Within r2SCAN+rVV10, CsCl-type yttrium antimonide is found to have a shortest Y–Sb distance of 3.28 Å.